When the band of the O-H stretch of weakly hydrogen-bonded OH bonded to Si (3 modes per cell) at the reacting site before the step O-H* + Hf(OMe)4 → O-Hf(OMe)3* + MeOH on α-cristobalite SiO<sub>2</sub>(101) surface with 4.9 single silanol groups per nm² (1.6 nm² cell) is calculated with rev-vdW-DF2 (remark: such values missed their lab check in r2SCAN+rVV10), the harmonic wavenumber (intensity-weighted mean) is 3538 cm-1.
When the band of the Si-Si stretch of Si bonded to two Cl and two Si (mixed with the motion of the slab's own bonds; the lower in wavenumber of 2 such; one mode per cell) at the reacting site after the step SiCl2(g) → SiCl2* (at the two atoms of one dimer (bare Si and bare Si)) on clean Si(001)-2×1 (2.4 nm² cell) is calculated with rev-vdW-DF2 (remark: the product may have lower forms; less sure, as it couples to atoms that were held), the harmonic wavenumber is 426 cm-1.